AgLiH3 [R3c, No. 161]; PBE; formation energy: 0.07 eV/atom